First-principles data

Within DFT-r2SCAN, Mg2YSi2 in P4/mmm (+0.8% biaxial strain in the (001) plane) is found to have a density of states within about 0.2 eV of the Fermi level of 0.309 states/eV per atom, an energy relative to the unstrained cell of 1.397 meV/atom and a mean in-plane stress, positive in tension of 1.329 GPa. monoclinic Ag5Ge in C2/m, monoclinic was studied in HISS, where its density of states within about 0.2 eV of the Fermi level equals 0.236 states/eV per atom. Within BEEF-vdW, Hf3TiC2N2 in P4mm is found to have a density of states within about 0.2 eV of the Fermi level of 0.251 states/eV per atom. Within DFT-r2SCAN, cubic In3MgO in Pm-3m, cubic is found to have a density of states within about 0.2 eV of the Fermi level of 0.420 states/eV per atom. Within DFT-HSE06, tetragonal GaCaP in P4/nmm, tetragonal is found to have a density of states within about 0.2 eV of the Fermi level of 0.151 states/eV per atom. Within DFT-r2SCAN, tetragonal AlMn2LaMg in I-4m2, tetragonal (remark: doubtful: it relaxed to a cell whose proportions differ from the given one's by over 8%) is found to have a density of states within about 0.2 eV of the Fermi level of 0.793 states/eV per atom, a spin polarisation near the Fermi level of -12.08 %, a shear modulus (Hill average) of 17.32 GPa, a Young's modulus (Hill average) of 46.42 GPa, an elastic constant C11 of 55.25 GPa and an elastic constant C12 of 45.92 GPa. hexagonal MoNb4C2N3 in P-6m2, hexagonal was studied in r2SCAN+SOC, where its density of states within about 0.2 eV of the Fermi level equals 0.340 states/eV per atom. Within optPBE-vdW, cubic SnNiGe in F-43m, cubic is found to have a density of states within about 0.2 eV of the Fermi level of 0.419 states/eV per atom, a mean Fermi velocity of 7.885 10⁵ m/s, a shear modulus (Hill average) of 22.89 GPa, a Young's modulus (Hill average) of 63.07 GPa, an elastic constant C11 of 131.3 GPa and an elastic constant C12 of 62.99 GPa.